First-principles data

- K₄ZnBi₂ (R-3m), gap: HSE06, wavelength: 193, period: 100, width: 30, height: 150: an index that was given by hand (remark: with an index that was given by hand) 193 nm extinction ratio as a wire-grid polarizer -1.5 dB, wire-grid transmittance T at λ = 193 nm 12 %, film n at 193 nm 0.56, extinction coefficient κ of the film at a wavelength of 193 nm 1.25
- YSbSe3 (R3m): r2SCAN+rVV10 MFP below which phonons contribute 50% of κ_lat at 300 K (r²SCAN, BTE) 34.8 nm, 4-phonon to total scattering rate ratio for heat-carrying modes (phonon BTE, r2SCAN, 300 K) 6.9 %